DFT results

single Zn atom on S-deficient freestanding monolayer 1T-ZrS2, with a closest pair of S atoms removed from the top and bottom surfaces, at the highest point of the minimum-energy path through the sheet
functional: r2SCAN+rVV10
remark: the spin state depends on the k-mesh
Hirshfeld magnetic moment of Zn: 0.01 Bohr magnetons
spin moment of the whole cell (N↑ − N↓): 0 Bohr magnetons